Compound, Case, Theory, Remark, Result
5-coordinate surface site on α-AlF3(01-12), "reaction Al(CH3COO)* + 2 F* → Al vacancy + AlF2(CH3COO)(g) at a top Al atom (originally bonded to 5 F), A = 1.92 nm² per surface cell", RPBE//r²SCAN+rVV10, not checked against measurements, energy to desorb the etch product 3.50 eV
gaseous SnHI, name: hydridoiodotin, binary-encounter-Bethe (BEB) theory on Hartree-Fock orbitals with an ωB97M-V threshold, this method missed its lab check, maximum total ionisation cross section by electron impact 10.6 Å²
amorphous Ga2O3 (a-Ga2O3), "O atom (bonded to 3 Ga; 3.85 Å from the defect) at interstitial H (charge +1; as a hydroxyl; nearest metals Ga at 2.4 Å, Ga at 2.4 Å, Ga at 2.6 Å, Ga at 2.7 Å and Ga at 3.4 Å)", HSE06 on r²SCAN geometries, such values missed their lab check; a learned potential made the glass, ¹⁷O C_Q 5.57 MHz
ferroelectric orthorhombic HfO2, "(C(O)–Zr(Hf)) defect complex, charge state +1, 4-fold coordinated O site, C1 symmetry", DFT (r2SCAN), -, C-O bond distance at the defect site 1.448 Å; net μ_spin 1 μ_B